Computed values

According to r2SCAN+rVV10//rev-vdW-DF2, a (011)-oriented zirconium disilicide surface (Cmcm) (outer planes as cut: Si/Zr/Si2/Zr at depths of 0.0/0.2/0.7/1.2 Å, axes: 3.7 × 14.8 × 3.7 Å) (remark: not checked against measurements; the surface reconstructs far from this termination) has a work function of 3.8 eV. When ZrSi2 (Cmcm) is measured, the work function is 3.95 eV. At the r2SCAN+rVV10 level, Y-doped, O-deficient tetragonal Hf0.5Zr0.5O2 (P42/nmc) with Y on 6.25% of cation sites and compensating vacancies on 1.56% of O sites (clamped to the polar phase's (111) plane at -2% biaxial strain, in its own lowest orientation, one quasi-random Hf15Zr15Y2O63 cell) (remark: this method missed its lab check; the tetragonal cell is distorted, and is tetragonal only on average) shows a mean static permittivity (at fixed strain) of 33.4, a static permittivity normal to the film (at fixed strain, with its fourfold axis at about 55° to the film's normal) of 37.9, a lowest principal static permittivity (at fixed strain) of 19.8, a middle principal static permittivity (at fixed strain) of 34.8 and a highest principal static permittivity (at fixed strain) of 45.5. At the DFT-r2SCAN level, copper (Fm-3m) (in tension along [100], other stresses relaxed) (remark: not checked against measurements; in r2SCAN an instability sets in before the peak) shows an engineering tensile strain at the peak stress of 37.5 %. At the r2SCAN+rVV10 level, the reaction Hf* + CF3COOH(g) → Hf(CF3COO)* + H* (on O) at a top Hf atom (originally bonded to 6 O) on adsorbate-free m-HfO2(-111) (1.31 nm² cell) (remark: not checked against measurements) shows a reaction energy of the ligand's uptake of -3.07 eV.